First-principles data

SrBi3Fe3TiO12 in R3 | r²SCAN+U, quasi-harmonic to first order | average linear thermal expansion coefficient at 300 K (r2SCAN+U) 8.3 ppm/°C | linear expansion coefficient α averaged over 300–1000 K using r2SCAN with a Hubbard U correction 9.2 ppm/°C | average Grüneisen parameter at 300 K (r2SCAN+U) 1.00 | isochoric thermal pressure coefficient γ<sub>V</sub> at 300 K from r2SCAN with a Hubbard U correction 2.71 MPa/K
YPtGe<sub>2</sub> in Immm | r2SCAN | magnetization M 0.00 μ_B/atom
K2SnTe2 in Cmc21 | r²SCAN+rVV10, averaged at 300 K | average hole effective mass 1.37 m0
InGeS<sub>3</sub> in P-31m | HSE06 | heat of formation -0.50 eV per atom
Rh<sub>3</sub>Cu in I4/mmm | r2SCAN | magnetization M 0.00 μ_B/atom
Ba<sub>3</sub>Ag<sub>3</sub>In in Cmcm | linear response in r²SCAN | EPC constant λ 0.45
RbCuMnS<sub>2</sub> in I-4m2 | Boltzmann equation in the hybrid HSE06 (remark: without scattering by spins) | ratio of κ<sub>L</sub> along the most conductive direction to that along the least conductive at 300 K (Boltzmann transport, HSE06) 2.04 | κ<sub>L</sub> along the lowest-κ direction at 300 K (HSE06, BTE) 0.89 W m-1 K-1 | orientation-averaged phonon thermal conductivity at 300 K calculated with the HSE06 hybrid functional 1.5 W m-1 K-1
Hf<sub>2</sub>ZrN in Immm | r2SCAN | heat of formation -0.98 eV per atom
CoS2 in Pa-3, (201) surface | r2SCAN | electron work function 5.16 eV
CaSb<sub>2</sub>Te<sub>4</sub> in R-3m | HSE06+D3 | computed minimum direct band gap 0.66 eV | computed band-gap energy (incl. SOC) 0.20 eV | calculated density 6.16 g/cm^3 | energy relative to competing phases 47 meV/atom
dicobalt boride in I4/mcm | r2SCAN | calculated density 8.29 g/cm^3 | energy relative to competing phases 11 meV/atom | E<sub>coh</sub> 5.40 eV per atom | D(E<sub>F</sub>) 0.41 per eV per atom [experimental value: density = 8100 kg/m³]
PbAu3O6 in R-3 | r2SCAN | magnetization M 0.00 μ_B/atom
β-CdP2 in P43212 | derived from AMSET without the carriers' screening of phonons (r²SCAN's bands fitted to HSE06's, with spin-orbit coupling), and from the phonons' Boltzmann equation (r²SCAN+rVV10) | ZT_max (p-type, T = 600 K, κ<sub>ph</sub> scaled from 300 K) 0.28
Hf<sub>2</sub>Se<sub>3</sub> in Cc | r2SCAN | G 47 GPa | modulus of elasticity in tension 116 GPa
Y2AuSn in Amm2 | r²SCAN+rVV10 | G 43 GPa | modulus of elasticity in tension 110 GPa
CuHgAuSiS<sub>4</sub> in I-4 | HSE06 | computed bandgap 1.13 eV
La3Mg2Ga9 in Immm | PBEsol | heat of formation -0.55 eV per atom
Nd<sub>2</sub>CoN<sub>3</sub> in Immm | r2SCAN | calculated density 7.73 g/cm^3 | energy relative to competing phases -14 meV/atom | D(E<sub>F</sub>) 0.21 per eV per atom
Sc<sub>4</sub>Mg<sub>3</sub>Co in P4/mmm | r2SCAN | calculated density 3.01 g/cm^3 | energy relative to competing phases 14 meV/atom | E<sub>coh</sub> 3.37 eV per atom | D(E<sub>F</sub>) 0.57 per eV per atom
Zr<sub>3</sub>Se in P4<sub>2</sub>/n | r²SCAN+D4 | heat of formation -0.80 eV per atom
ErCu6O8Cl in Fm-3m | r²SCAN+U, with independent particles | imaginary refractive index k of the film at 248 nm 0.58 | film n at 248 nm 1.65
Y<sub>3</sub>Se<sub>3</sub>S in I4<sub>1</sub>32 | r²SCAN, for the best-conducting or the mean polarisation | lowest plasmon energy for the most conductive or the average polarisation 1.39 eV
Hg2Mo2O7 in P-1, (11-1) surface | r2SCAN | specific surface energy 0.27 J m-2
(221)-oriented TiPt<sub>4</sub>Zn<sub>3</sub> surface in Pmma | r2SCAN | specific surface energy 1.73 J m-2